crystal  space group  theory  wavenumber of the lowest-lying optical phonon at the Brillouin zone centre (negative if imaginary) [cm-1]
MgLaNi₂Sn₂  P-3m1  MACE-MPA-0 (machine-learned potential)  75.91